Relaxed structures from a DFT study of these cases:
- interstitial N in Zr2Si (I4/mcm)
- interstitial N next to a vacancy of Zr in Zr2Si (I4/mcm)
- off-center N on Si's site in Zr2Si (I4/mcm)

They can include metastable forms and reference structures, such as a clean host or a free molecule. Learned potentials proposed many of the starting structures, and made any amorphous part.

A periodic cell (NSi64Zr128), relaxed in r2SCAN:
193
Lattice="-13.2533 0 -10.6049 0 13.2533 -10.6049 0 -13.2533 -10.6049" pbc="T T T"
Zr -12.156 -2.216 -29.126
Zr -12.206 -4.36 -26.527
Zr -10.974 -1.034 -26.504
Zr -8.892 1.048 -26.512
Zr -12.205 2.276 -26.508
Si -9.936 -3.313 -25.183
Si -6.627 0.002 -25.187
Si -9.938 3.313 -25.187
Zr -10.984 -5.582 -23.861
Zr -12.208 -2.268 -23.861
Zr -5.589 -2.265 -23.865
Zr -8.894 -1.045 -23.86
Zr -10.985 1.046 -23.86
Zr -7.672 2.268 -23.862
Zr -12.205 4.351 -23.865
Si -9.941 -3.314 -22.538
Si -6.631 0.002 -22.537
Si -9.938 3.309 -22.537
Zr -12.204 -10.974 -21.213
Zr -10.986 -7.669 -21.212
Zr -8.898 -5.581 -21.212
Zr -12.209 -4.358 -21.212
Zr -5.593 -4.362 -21.213
Zr -7.676 -2.267 -21.211
Zr -10.987 -1.047 -21.21
Zr -4.377 -1.037 -21.211
Zr -8.898 1.042 -21.211
Zr -2.277 1.063 -21.211
Zr -12.207 2.264 -21.211
Zr -5.583 2.27 -21.211
Zr -7.67 4.357 -21.211
Zr -10.977 5.563 -21.211
Zr -8.877 7.663 -21.211
Zr -12.156 8.843 -21.247
Si -9.937 -9.932 -19.884
Si -6.634 -6.629 -19.884
Si -9.942 -3.313 -19.884
Si -3.354 -3.313 -19.884
Si -6.634 0.003 -19.884
Si 0 0.041 -19.884
Si -9.937 3.306 -19.884
Si -3.316 3.321 -19.884
Si -6.619 6.624 -19.884
Si -9.899 9.94 -19.884
Zr -10.977 -12.19 -18.557
Zr -12.207 -8.89 -18.558
Zr -8.898 -7.668 -18.557
Zr -10.987 -5.58 -18.558
Zr -4.377 -5.59 -18.557
Zr -7.676 -4.36 -18.558
Zr -12.209 -2.269 -18.556
Zr -5.593 -2.264 -18.556
Zr -8.898 -1.046 -18.557
Zr -10.986 1.042 -18.557
Zr -4.37 1.057 -18.562
Zr -7.672 2.268 -18.558
Zr -1.049 2.279 -18.556
Zr -12.204 4.347 -18.556
Zr -5.581 4.359 -18.558
Zr -8.883 5.57 -18.562
Zr -7.661 8.891 -18.556
Zr -1.097 -4.411 -18.521
Zr -2.299 -1.014 -18.531
Zr -10.954 7.641 -18.531
Si -9.938 -9.936 -17.231
Si -6.631 -6.629 -17.231
Si -9.941 -3.313 -17.23
Si -3.333 -3.313 -17.228
Si -6.63 0.003 -17.231
Si -0.001 0.02 -17.228
Si -9.937 3.31 -17.231
Si -3.316 3.317 -17.231
Si -6.623 6.624 -17.231
Si -9.92 9.939 -17.228
Zr -5.581 -10.985 -15.907
Zr -7.672 -8.895 -15.907
Zr -10.985 -7.673 -15.908
Zr -4.362 -7.675 -15.907
Zr -8.894 -5.582 -15.908
Zr -2.279 -5.592 -15.899
Zr -12.208 -4.358 -15.907
Zr -5.589 -4.362 -15.903
Zr -7.672 -2.267 -15.909
Zr -1.047 -2.266 -15.922
Zr -10.984 -1.044 -15.907
Zr -4.36 -1.045 -15.91
Zr -8.895 1.045 -15.905
Zr -2.269 1.047 -15.91
Zr -12.207 2.268 -15.909
Zr -5.582 2.269 -15.906
Zr -7.671 4.358 -15.906
Zr -1.046 4.359 -15.909
Zr -10.985 5.58 -15.91
Zr -4.358 5.582 -15.905
Zr -8.893 7.671 -15.91
Zr -2.269 7.671 -15.907
Zr -5.581 8.894 -15.909
Zr -7.664 10.988 -15.903
Si -3.316 -9.94 -14.582
Si -6.627 -6.629 -14.582
Si 0 -6.631 -14.578
Si -9.936 -3.313 -14.586
Si -3.317 -3.313 -14.578
Si -6.627 0 -14.582
Si 0 0.004 -14.578
Si -9.94 3.313 -14.582
Si -3.314 3.313 -14.582
Si -6.627 6.626 -14.582
Si 0 6.623 -14.586
Si -3.317 9.94 -14.586
Zr -4.362 -12.205 -13.257
Zr -1.048 -10.977 -13.26
Zr -5.581 -8.895 -13.257
Zr -8.892 -7.675 -13.257
Zr -2.269 -7.673 -13.255
Zr -10.974 -5.592 -13.264
Zr -4.36 -5.582 -13.255
Zr -7.664 -4.362 -13.26
Zr -1.045 -4.358 -13.256
Zr -5.581 -2.267 -13.254
Zr -8.893 -1.045 -13.253
Zr -2.269 -1.044 -13.256
Zr -10.985 1.047 -13.253
Zr -4.358 1.045 -13.259
Zr -7.671 2.269 -13.258
Zr -1.046 2.268 -13.254
Zr -12.207 4.359 -13.254
Zr -5.582 4.358 -13.258
Zr -8.895 5.582 -13.259
Zr -2.269 5.58 -13.253
Zr -4.36 7.671 -13.253
Zr -7.672 8.894 -13.254
Zr -12.206 -2.266 -13.241
Zr -1.047 8.893 -13.241
Si -3.316 -9.936 -11.932
Si -6.622 -6.629 -11.932
Si 0 -6.625 -11.933
Si -9.92 -3.313 -11.935
Si -3.312 -3.313 -11.933
Si -6.623 0.003 -11.933
Si 0 -0.001 -11.933
Si -9.937 3.317 -11.933
Si -3.316 3.31 -11.933
Si -6.63 6.624 -11.933
Si -0.001 6.607 -11.935
Si -3.333 9.939 -11.935
Zr -1.047 -8.89 -10.606
Zr -4.355 -7.668 -10.606
Zr -2.266 -5.58 -10.605
Zr -5.577 -4.36 -10.606
Zr -7.661 -2.264 -10.608
Zr -1.044 -2.269 -10.607
Zr -10.954 -1.014 -10.632
Zr -4.355 -1.046 -10.607
Zr -2.267 1.042 -10.607
Zr -8.883 1.057 -10.602
Zr -5.581 2.268 -10.605
Zr -1.049 4.347 -10.608
Zr -7.672 4.359 -10.605
Zr -4.37 5.57 -10.602
Zr -2.299 7.641 -10.632
Zr -1.097 11.037 -10.642
Si 0 -6.624 -9.279
Si -3.311 -3.313 -9.279
Si -6.619 0.003 -9.279
Si 0 -0.002 -9.279
Si -3.316 3.306 -9.279
Si 0 6.586 -9.279
N 0 9.94 -9.279
Zr -2.267 -7.669 -7.952
Zr -4.355 -5.581 -7.952
Zr -1.044 -4.358 -7.951
Zr -5.577 -2.267 -7.953
Zr -8.877 -1.037 -7.953
Zr -2.266 -1.047 -7.953
Zr -4.355 1.042 -7.952
Zr -7.67 2.27 -7.952
Zr -1.047 2.264 -7.953
Zr -5.583 4.357 -7.952
Zr -2.277 5.563 -7.953
Si 0 -6.625 -6.625
Si -3.312 -3.314 -6.625
Si -6.622 0.002 -6.626
Si 0 -0.001 -6.625
Si -3.316 3.309 -6.626
Si 0.001 6.607 -6.623
Zr -1.045 -2.268 -5.302
Zr -4.36 -1.045 -5.303
Zr -2.269 1.046 -5.303
Zr -1.048 4.351 -5.298
Si 0 0.004 -3.981
Zr -2.279 -1.034 -2.659
Si 0.001 0.02 -1.33

A periodic cell (NSi64Zr127), relaxed in r2SCAN:
192
Lattice="-13.2533 0 -10.6049 0 13.2533 -10.6049 0 -13.2533 -10.6049" pbc="T T T"
Zr -12.206 -4.357 -26.511
Zr -10.985 -1.045 -26.515
Zr -8.898 1.042 -26.517
Zr -12.21 2.271 -26.513
Si -9.938 -3.313 -25.188
Si -6.632 0.002 -25.19
Si -9.938 3.308 -25.19
Si -13.251 6.651 -25.173
Zr -10.983 -5.581 -23.861
Zr -12.206 -2.266 -23.862
Zr -8.896 -1.046 -23.862
Zr -10.986 1.044 -23.862
Zr -7.674 2.266 -23.861
Zr -12.202 4.371 -23.864
Si -13.251 -6.625 -22.538
Si -9.938 -3.313 -22.535
Si -6.634 0.002 -22.535
Si -9.938 3.306 -22.535
Si -13.249 6.632 -22.54
N -13.076 10.117 -22.482
Zr -12.211 -10.971 -21.209
Zr -10.986 -7.676 -21.213
Zr -8.893 -5.582 -21.213
Zr -12.206 -4.357 -21.216
Zr -5.573 -4.361 -21.212
Zr -7.67 -2.27 -21.21
Zr -10.986 -1.046 -21.207
Zr -4.379 -1.038 -21.208
Zr -8.9 1.04 -21.207
Zr -2.288 1.07 -21.202
Zr -12.21 2.27 -21.21
Zr -5.585 2.269 -21.205
Zr -7.671 4.355 -21.205
Zr -10.978 5.561 -21.208
Zr -8.87 7.652 -21.202
Zr -12.136 8.854 -21.17
Si -9.939 -9.946 -19.891
Si -13.25 -6.625 -19.887
Si -6.624 -6.628 -19.887
Si -9.937 -3.316 -19.885
Si -3.32 -3.307 -19.875
Si -6.636 -0.001 -19.878
Si -0.006 0.019 -19.878
Si -9.941 3.304 -19.878
Si -3.319 3.322 -19.876
Si -13.247 6.62 -19.875
Si -6.618 6.621 -19.876
Si -9.921 9.934 -19.878
Zr -10.99 -12.22 -18.578
Zr -12.207 -8.893 -18.559
Zr -8.891 -7.679 -18.562
Zr -10.979 -5.584 -18.561
Zr -4.356 -5.579 -18.562
Zr -7.669 -4.363 -18.563
Zr -5.588 -2.267 -18.553
Zr -4.369 1.052 -18.55
Zr -7.676 2.264 -18.55
Zr -1.047 2.281 -18.553
Zr -12.207 4.352 -18.553
Zr -5.582 4.358 -18.55
Zr -8.888 5.571 -18.55
Zr -7.659 8.893 -18.553
Zr -12.204 10.989 -18.561
Zr -12.205 -2.265 -18.543
Zr -8.903 -1.05 -18.545
Zr -2.288 -1.027 -18.537
Zr -10.99 1.037 -18.545
Zr -10.967 7.652 -18.537
Si -9.944 -9.946 -17.237
Si -13.25 -6.624 -17.242
Si -6.625 -6.63 -17.238
Si -9.931 -3.321 -17.239
Si -3.315 -3.312 -17.227
Si -6.636 -0.002 -17.223
Si -0.001 0.006 -17.23
Si -9.942 3.304 -17.223
Si -3.314 3.32 -17.226
Si -13.252 6.625 -17.227
Si -6.62 6.626 -17.226
Si -9.934 9.939 -17.23
Zr -12.205 -4.374 -15.965
Zr -5.588 -10.985 -15.914
Zr -7.672 -8.901 -15.914
Zr -10.985 -7.671 -15.903
Zr -4.358 -7.671 -15.914
Zr -8.891 -5.592 -15.908
Zr -2.268 -5.582 -15.905
Zr -5.579 -4.363 -15.907
Zr -7.678 -2.276 -15.902
Zr -1.044 -2.266 -15.906
Zr -11.02 -1.08 -15.878
Zr -4.364 -1.044 -15.904
Zr -8.915 1.025 -15.897
Zr -2.269 1.052 -15.904
Zr -12.216 2.262 -15.902
Zr -5.582 2.269 -15.903
Zr -7.671 4.358 -15.903
Zr -1.045 4.368 -15.905
Zr -10.984 5.576 -15.904
Zr -4.348 5.592 -15.901
Zr -8.888 7.671 -15.904
Zr -2.251 7.689 -15.907
Zr -5.572 8.895 -15.905
Zr -7.669 10.984 -15.908
Si -3.323 -9.933 -14.59
Si -6.62 -6.636 -14.59
Si 0.001 -6.626 -14.583
Si -9.957 -3.325 -14.562
Si -3.312 -3.312 -14.583
Si -6.628 0 -14.583
Si 0 0.002 -14.583
Si -9.94 3.312 -14.583
Si -3.312 3.318 -14.579
Si -6.622 6.628 -14.579
Si -3.289 9.942 -14.568
Zr -4.374 -12.191 -13.254
Zr -1.062 -10.97 -13.269
Zr -5.584 -8.898 -13.259
Zr -8.878 -7.687 -13.254
Zr -2.268 -7.668 -13.259
Zr -10.956 -5.601 -13.276
Zr -4.355 -5.582 -13.259
Zr -7.656 -4.376 -13.269
Zr -1.044 -4.357 -13.257
Zr -5.583 -2.267 -13.257
Zr -8.871 -1.057 -13.253
Zr -2.268 -1.043 -13.256
Zr -4.359 1.047 -13.257
Zr -10.997 1.069 -13.253
Zr -7.68 2.26 -13.254
Zr -1.043 2.274 -13.256
Zr -12.207 4.357 -13.257
Zr -5.582 4.358 -13.258
Zr -8.893 5.581 -13.257
Zr -2.264 5.583 -13.256
Zr -4.357 7.676 -13.256
Zr -7.666 8.897 -13.256
Zr -5.569 10.992 -13.259
Zr -0.912 9.028 -13.233
Si -3.322 -9.929 -11.93
Si -6.616 -6.636 -11.93
Si -9.836 -3.347 -11.939
Si -3.312 -3.311 -11.933
Si -6.626 0.002 -11.928
Si 0 0.002 -11.93
Si -9.938 3.314 -11.928
Si -3.313 3.315 -11.934
Si -6.625 6.627 -11.934
Si -3.308 9.944 -11.935
Zr -11.094 -1.154 -10.712
Zr -1.052 -8.886 -10.605
Zr -4.354 -7.668 -10.601
Zr -2.267 -5.58 -10.607
Zr -5.573 -4.366 -10.605
Zr -7.657 -2.271 -10.604
Zr -1.044 -2.266 -10.611
Zr -4.363 -1.046 -10.608
Zr -8.918 1.022 -10.615
Zr -2.269 1.047 -10.608
Zr -5.583 2.268 -10.607
Zr -7.672 4.357 -10.607
Zr -1.047 4.367 -10.607
Zr -4.359 5.581 -10.612
Zr -2.273 7.667 -10.588
Zr -1.086 11.057 -10.565
Si -3.312 -3.31 -9.282
Si -6.632 0.001 -9.286
Si -0.002 0.003 -9.28
Si -3.315 3.315 -9.283
Zr -2.267 -7.668 -7.952
Zr -4.354 -5.58 -7.952
Zr -1.046 -4.359 -7.957
Zr -5.58 -2.268 -7.954
Zr -8.907 -1.05 -7.973
Zr -2.271 -1.039 -7.956
Zr -4.366 1.049 -7.957
Zr -7.678 2.262 -7.961
Zr -1.049 2.271 -7.958
Zr -5.585 4.355 -7.959
Zr -2.266 5.584 -7.957
Zr -1.042 8.898 -7.956
Si -3.311 -3.31 -6.638
Si -6.633 -0.004 -6.632
Si -0.007 0.009 -6.634
Si -3.317 3.315 -6.633
Zr -1.061 -2.265 -5.36
Zr -4.358 -1.045 -5.299
Zr -2.278 1.049 -5.303
Zr -1.05 4.361 -5.303
Si -0.012 -0.017 -3.957
Zr -2.288 -1.016 -2.671
Si -0.033 0.104 -1.334

A periodic cell (NSi63Zr128), relaxed in r2SCAN:
192
Lattice="-13.2533 0 -10.6049 0 13.2533 -10.6049 0 -13.2533 -10.6049" pbc="T T T"
Zr -12.214 -2.266 -29.152
Zr -10.987 1.039 -29.152
Zr -12.208 -4.363 -26.507
Zr -10.978 -1.047 -26.502
Zr -8.891 1.045 -26.507
Zr -12.207 2.275 -26.503
Si -9.937 -3.317 -25.182
Si -6.618 0.001 -25.183
Si -9.936 3.317 -25.182
Zr -10.984 -5.589 -23.859
Zr -12.207 -2.271 -23.858
Zr -8.886 -1.047 -23.858
Zr -10.982 1.046 -23.858
Zr -7.664 2.269 -23.859
Zr -12.206 4.368 -23.858
Si -9.937 -3.317 -22.537
Si -6.613 -0.001 -22.535
Si -9.937 3.317 -22.537
Zr -12.238 -11.113 -21.226
Zr -10.99 -7.683 -21.21
Zr -8.896 -5.586 -21.211
Zr -12.206 -4.366 -21.211
Zr -5.568 -4.354 -21.213
Zr -7.665 -2.269 -21.211
Zr -10.981 -1.045 -21.214
Zr -4.332 -1.029 -21.207
Zr -8.887 1.047 -21.211
Zr -2.141 1.015 -21.226
Zr -12.208 2.272 -21.214
Zr -5.57 2.263 -21.21
Zr -7.668 4.358 -21.211
Zr -10.984 5.588 -21.211
Zr -8.899 7.685 -21.213
Zr -12.225 8.921 -21.207
Si -9.958 -9.957 -19.895
Si -6.627 -6.627 -19.887
Si -9.938 -3.315 -19.887
Si -3.295 -3.296 -19.895
Si -6.618 -0.001 -19.887
Si -9.938 3.316 -19.887
Si -3.296 3.295 -19.895
Si -6.627 6.627 -19.887
Si -9.957 9.958 -19.895
Si 0 0 -19.789
Zr -12.207 -8.9 -18.557
Zr -8.899 -7.679 -18.564
Zr -10.984 -5.585 -18.56
Zr -4.355 -5.574 -18.564
Zr -7.669 -4.358 -18.56
Zr -1.047 -4.354 -18.557
Zr -12.209 -2.268 -18.569
Zr -5.575 -2.265 -18.56
Zr -8.891 -1.045 -18.563
Zr -10.985 1.044 -18.569
Zr -4.354 1.047 -18.557
Zr -7.668 2.269 -18.56
Zr -12.208 4.363 -18.563
Zr -5.574 4.355 -18.564
Zr -8.895 5.584 -18.56
Zr -10.988 7.679 -18.56
Zr -7.679 8.899 -18.564
Zr -8.9 12.207 -18.557
Zr -2.266 -1.039 -18.547
Zr -1.039 2.266 -18.547
Si -9.942 -9.942 -17.229
Si -6.627 -6.627 -17.234
Si -9.941 -3.314 -17.239
Si -3.312 -3.312 -17.229
Si -6.627 0.001 -17.234
Si 0 0 -17.178
Si -9.939 3.312 -17.239
Si -3.312 3.312 -17.229
Si -6.627 6.627 -17.234
Si -9.942 9.942 -17.229
Zr -5.576 -10.987 -15.907
Zr -7.669 -8.895 -15.907
Zr -10.985 -7.669 -15.907
Zr -4.357 -7.676 -15.904
Zr -8.896 -5.577 -15.904
Zr -2.268 -5.584 -15.907
Zr -12.206 -4.354 -15.906
Zr -5.584 -4.358 -15.907
Zr -7.677 -2.266 -15.907
Zr -1.047 -2.275 -15.898
Zr -10.977 -1.047 -15.921
Zr -4.363 -1.045 -15.903
Zr -8.9 1.048 -15.906
Zr -2.275 1.047 -15.898
Zr -12.206 2.277 -15.921
Zr -5.584 2.268 -15.907
Zr -7.676 4.357 -15.904
Zr -1.045 4.363 -15.903
Zr -10.987 5.576 -15.907
Zr -4.358 5.584 -15.907
Zr -8.895 7.669 -15.907
Zr -2.266 7.677 -15.907
Zr -5.577 8.896 -15.904
Zr -7.669 10.985 -15.907
Si -3.302 -9.95 -14.577
Si -6.627 -6.627 -14.578
Si 0.001 -6.636 -14.579
Si -9.952 -3.304 -14.577
Si -3.317 -3.317 -14.577
Si -6.636 -0.001 -14.579
Si 0 0 -14.568
Si -9.95 3.302 -14.577
Si -3.317 3.317 -14.577
Si -6.627 6.627 -14.578
Si -0.001 6.636 -14.579
Si -3.304 9.952 -14.577
Zr -4.329 -12.225 -13.252
Zr -5.57 -8.899 -13.251
Zr -8.895 -7.667 -13.254
Zr -2.263 -7.687 -13.253
Zr -10.99 -5.567 -13.253
Zr -4.358 -5.586 -13.254
Zr -7.683 -4.354 -13.251
Zr -1.047 -4.368 -13.254
Zr -5.589 -2.269 -13.254
Zr -12.219 -2.218 -13.274
Zr -8.924 -1.028 -13.252
Zr -2.271 -1.046 -13.253
Zr -11.036 1.034 -13.274
Zr -4.368 1.047 -13.254
Zr -7.687 2.263 -13.253
Zr -1.046 2.271 -13.253
Zr -12.225 4.329 -13.252
Zr -5.586 4.358 -13.254
Zr -8.899 5.57 -13.251
Zr -2.269 5.589 -13.254
Zr -4.354 7.683 -13.251
Zr -7.667 8.895 -13.254
Zr -1.028 8.924 -13.252
Zr -5.567 10.99 -13.253
Si -3.289 -9.966 -11.923
Si -6.627 -6.627 -11.93
Si -0.001 -6.64 -11.93
Si -9.965 -3.288 -11.923
Si -3.317 -3.317 -11.932
Si -6.64 0.001 -11.93
Si 0 0 -11.933
Si -9.966 3.289 -11.923
Si -3.317 3.317 -11.932
Si -6.627 6.627 -11.93
Si 0.001 6.64 -11.93
Si -3.288 9.965 -11.923
Zr -1.029 -8.921 -10.603
Zr -4.354 -7.685 -10.608
Zr -2.269 -5.588 -10.606
Zr -5.586 -4.358 -10.606
Zr -7.683 -2.263 -10.605
Zr -1.045 -2.272 -10.609
Zr -11.113 -1.015 -10.621
Zr -4.366 -1.047 -10.606
Zr -8.921 1.029 -10.603
Zr -2.272 1.045 -10.609
Zr -5.588 2.269 -10.606
Zr -7.685 4.354 -10.608
Zr -1.047 4.366 -10.606
Zr -4.358 5.586 -10.606
Zr -2.263 7.683 -10.605
Zr -1.015 11.113 -10.621
Si -0.001 -6.635 -9.282
Si -3.315 -3.316 -9.282
Si -6.635 0.001 -9.282
Si 0 0 -9.288
Si -3.316 3.315 -9.282
Si 0.001 6.635 -9.282
Zr -2.265 -7.679 -7.955
Zr -4.358 -5.584 -7.955
Zr -1.045 -4.363 -7.958
Zr -5.585 -2.269 -7.956
Zr -2.268 -1.044 -7.964
Zr -4.363 1.045 -7.958
Zr -7.679 2.265 -7.955
Zr -1.044 2.268 -7.964
Zr -5.584 4.358 -7.955
Zr -2.269 5.585 -7.956
Si 0.001 -6.627 -6.629
Si -3.314 -3.312 -6.634
Si -6.627 -0.001 -6.629
Si 0 0 -6.627
Si -3.312 3.314 -6.634
Si -0.001 6.627 -6.629
Zr -1.047 -2.277 -5.316
Zr -4.354 -1.048 -5.301
Zr -2.277 1.047 -5.316
Zr -1.048 4.354 -5.301
Si 0 0 -4.068
Zr -2.218 -1.034 -2.669
Zr -1.034 2.218 -2.669
N 0 0 -0.553

A periodic cell (NSi63Zr128), relaxed in r2SCAN:
192
Lattice="-13.2533 0 -10.6049 0 13.2533 -10.6049 0 -13.2533 -10.6049" pbc="T T T"
Zr -12.209 -2.275 -29.155
Zr -10.978 1.045 -29.156
Zr -12.208 -4.363 -26.507
Zr -10.983 -1.044 -26.503
Zr -8.891 1.045 -26.507
Zr -12.209 2.27 -26.503
Si -9.937 -3.316 -25.184
Si -6.617 0.001 -25.183
Si -9.937 3.317 -25.184
Zr -10.984 -5.589 -23.861
Zr -12.207 -2.273 -23.86
Zr -8.886 -1.047 -23.859
Zr -10.98 1.047 -23.86
Zr -7.665 2.269 -23.861
Zr -12.206 4.367 -23.86
Si -9.936 -3.317 -22.535
Si -6.613 0 -22.536
Si -9.937 3.317 -22.535
Zr -12.238 -11.092 -21.234
Zr -10.991 -7.686 -21.213
Zr -8.896 -5.586 -21.211
Zr -12.207 -4.367 -21.212
Zr -5.565 -4.352 -21.214
Zr -7.664 -2.269 -21.21
Zr -10.981 -1.047 -21.211
Zr -4.325 -1.026 -21.213
Zr -8.886 1.047 -21.212
Zr -2.153 1.008 -21.243
Zr -12.207 2.273 -21.211
Zr -5.567 2.262 -21.213
Zr -7.667 4.358 -21.211
Zr -10.984 5.589 -21.21
Zr -8.901 7.687 -21.214
Zr -12.227 8.926 -21.212
Si -9.962 -9.956 -19.898
Si -6.626 -6.626 -19.887
Si -9.937 -3.317 -19.887
Si -3.287 -3.295 -19.898
Si -6.617 -0.001 -19.888
Si -9.937 3.316 -19.887
Si -3.296 3.289 -19.899
Si -6.627 6.627 -19.887
Si -9.957 9.964 -19.897
Si 0.001 0 -19.71
Zr -7.68 -10.988 -18.561
Zr -12.208 -8.9 -18.56
Zr -8.898 -7.679 -18.564
Zr -10.985 -5.585 -18.559
Zr -4.354 -5.573 -18.565
Zr -7.669 -4.357 -18.559
Zr -12.21 -2.27 -18.568
Zr -5.573 -2.265 -18.561
Zr -8.891 -1.045 -18.564
Zr -2.273 -1.045 -18.552
Zr -10.983 1.044 -18.568
Zr -4.354 1.045 -18.56
Zr -7.669 2.268 -18.559
Zr -1.046 2.274 -18.552
Zr -12.208 4.362 -18.563
Zr -5.574 4.354 -18.565
Zr -8.896 5.584 -18.559
Zr -2.265 5.572 -18.561
Zr -10.988 7.68 -18.561
Zr -7.68 8.899 -18.564
Zr -8.899 12.208 -18.559
Si -9.943 -9.94 -17.229
Si -6.627 -6.626 -17.233
Si -9.943 -3.313 -17.237
Si -3.31 -3.313 -17.229
Si -6.627 0.001 -17.233
Si 0 0 -17.223
Si -9.94 3.31 -17.237
Si -3.313 3.31 -17.229
Si -6.627 6.626 -17.233
Si -9.941 9.943 -17.228
Zr -5.573 -10.988 -15.905
Zr -7.669 -8.895 -15.907
Zr -10.985 -7.669 -15.907
Zr -4.355 -7.679 -15.902
Zr -8.899 -5.573 -15.901
Zr -2.268 -5.585 -15.907
Zr -12.209 -4.355 -15.907
Zr -5.584 -4.357 -15.907
Zr -7.681 -2.265 -15.905
Zr -1.044 -2.27 -15.898
Zr -10.98 -1.045 -15.914
Zr -4.363 -1.045 -15.902
Zr -8.9 1.045 -15.906
Zr -2.271 1.044 -15.898
Zr -12.207 2.274 -15.914
Zr -5.585 2.268 -15.907
Zr -7.68 4.354 -15.901
Zr -1.045 4.362 -15.903
Zr -10.988 5.572 -15.905
Zr -4.358 5.584 -15.907
Zr -8.896 7.669 -15.907
Zr -2.265 7.68 -15.905
Zr -5.573 8.899 -15.902
Zr -7.669 10.985 -15.907
Si -3.291 -9.956 -14.568
Si -6.627 -6.626 -14.579
Si 0.001 -6.637 -14.578
Si -9.966 -3.295 -14.568
Si -3.316 -3.317 -14.579
Si -6.637 -0.001 -14.578
Si 0 0 -14.557
Si -9.957 3.289 -14.567
Si -3.317 3.316 -14.579
Si -6.626 6.627 -14.579
Si -0.001 6.636 -14.578
Si -3.296 9.964 -14.569
Zr -4.327 -12.227 -13.254
Zr -5.567 -8.9 -13.252
Zr -8.896 -7.666 -13.255
Zr -2.263 -7.686 -13.253
Zr -10.991 -5.567 -13.253
Zr -4.358 -5.586 -13.255
Zr -7.688 -4.352 -13.252
Zr -1.047 -4.367 -13.254
Zr -5.589 -2.269 -13.256
Zr -8.928 -1.026 -13.253
Zr -2.273 -1.047 -13.255
Zr -4.368 1.047 -13.254
Zr -7.686 2.262 -13.253
Zr -1.047 2.273 -13.255
Zr -12.227 4.326 -13.253
Zr -5.586 4.358 -13.255
Zr -8.9 5.566 -13.252
Zr -2.269 5.589 -13.256
Zr -4.352 7.687 -13.252
Zr -7.666 8.896 -13.255
Zr -1.027 8.926 -13.254
Zr -5.566 10.991 -13.253
Zr -12.248 -2.144 -13.219
Zr -11.1 1.008 -13.223
Si -3.283 -9.971 -11.93
Si -6.627 -6.626 -11.931
Si 0 -6.64 -11.931
Si -9.972 -3.283 -11.931
Si -3.317 -3.317 -11.931
Si -6.64 0 -11.93
Si 0 0 -11.931
Si -9.97 3.282 -11.931
Si -3.317 3.317 -11.931
Si -6.626 6.627 -11.931
Si 0 6.64 -11.931
Si -3.281 9.971 -11.93
Zr -1.026 -8.927 -10.608
Zr -4.353 -7.687 -10.609
Zr -2.269 -5.589 -10.606
Zr -5.587 -4.357 -10.606
Zr -7.687 -2.262 -10.608
Zr -1.047 -2.273 -10.606
Zr -11.106 -1.012 -10.635
Zr -4.367 -1.047 -10.607
Zr -8.927 1.026 -10.607
Zr -2.273 1.047 -10.606
Zr -5.589 2.269 -10.605
Zr -7.686 4.353 -10.609
Zr -1.047 4.367 -10.606
Zr -4.357 5.587 -10.606
Zr -2.262 7.686 -10.608
Zr -1.005 11.109 -10.642
Si -0.001 -6.637 -9.283
Si -3.317 -3.316 -9.283
Si -6.637 0.001 -9.283
Si 0 0 -9.304
Si -3.316 3.317 -9.282
Si 0.001 6.636 -9.283
Zr -4.358 -5.584 -7.954
Zr -1.045 -4.363 -7.959
Zr -5.585 -2.268 -7.954
Zr -2.27 -1.044 -7.963
Zr -4.363 1.045 -7.959
Zr -1.044 2.27 -7.963
Zr -5.584 4.358 -7.954
Zr -2.268 5.585 -7.954
Zr -1.044 8.898 -7.954
Si 0 -6.627 -6.628
Si -3.313 -3.31 -6.633
Si -6.627 -0.001 -6.628
Si 0 0 -6.638
Si -3.311 3.313 -6.633
Si 0 6.626 -6.628
Zr -1.044 -2.275 -5.311
Zr -4.354 -1.045 -5.302
Zr -2.275 1.045 -5.31
Zr -1.045 4.354 -5.301
Si -0.001 0 -4.151
Zr -2.148 -1.012 -2.621
Zr -1.015 2.161 -2.628
N 0 -0.098 -1.326
